DFT results

1. Sr4Mg3Al (P4/mmm), neutral magnesium-on-strontium antisite (8-fold site), 32-atom simulation cell, with respect to the elemental phases: BEEF-vdW (remark: doubtful: it includes the strain energy of another functional's geometry) formation energy 0.46 eV
2. Ba2NbN3 (C2/c), neutral nitrogen vacancy (site 2 of 4), 24-atom simulation cell, with respect to the elemental phases: r²SCAN+D3(BJ)-ATM (remark: doubtful: it includes the strain energy of another functional's geometry) formation energy 3.78 eV
3. CeO (Fm-3m), neutral hydrogen in an interstitial position, Ce-rich environment, 32 atoms per supercell: r2SCAN formation energy 0.44 eV
4. Hf4ZrS2Se8 (P3m1), neutral selenium vacancy (site 6 of 8), 45-atom simulation cell, with respect to the elemental phases: PET-OMat-S+D3(BJ) (machine-learned potential) formation energy 3.39 eV
5. Pb5Sn2Se7 (Immm), neutral tin-on-selenium antisite (site 4 of 4), 28-atom simulation cell, with respect to the elemental phases: MACE-MPA-0 (machine-learned potential) formation energy 2.20 eV
6. TaCo4Ag (F-43m), neutral silver-on-tantalum antisite, 24-atom simulation cell, with respect to the elemental phases: HSE06 (remark: doubtful: it includes the strain energy of another functional's geometry) formation energy -0.03 eV
7. Zr5Pb3P (P63/mcm), neutral Zr vacancy (17-fold site), 36-atom cell, from the pure elements: r²SCAN+SOC (remark: doubtful: it includes the strain energy of another functional's geometry) formation energy 2.59 eV
8. Sn5S6Se4 (P3m1), neutral Sn vacancy (site 1 of 5), 45-atom cell, from the pure elements: r2SCAN (remark: doubtful: it includes the strain energy of another functional's geometry) formation energy 5.50 eV
9. CaMg5Sc4 (P4/mmm), neutral magnesium vacancy (site 2 of 3), 40-atom simulation cell, with respect to the elemental phases: BEEF-vdW (remark: doubtful: it includes the strain energy of another functional's geometry) formation energy 1.46 eV
10. ordered Sc2S0.5Se2.5 (C2/m), neutral sulfur-on-selenium antisite (site 1 of 3), 30-atom simulation cell, with respect to the elemental phases: MS0 (remark: doubtful: it includes the strain energy of another functional's geometry) formation energy -0.43 eV
11. Cd6S5Se (C222), neutral cadmium vacancy (next to 4 S), 24-atom simulation cell, with respect to the elemental phases: r²SCAN+D3(BJ)-ATM formation energy 4.53 eV
12. Ga6Al2P7Sb (P1), neutral phosphorus vacancy (site 5 of 7), 32-atom simulation cell, with respect to the elemental phases: rev-vdW-DF2 (remark: doubtful: it includes the strain energy of another functional's geometry) formation energy 3.04 eV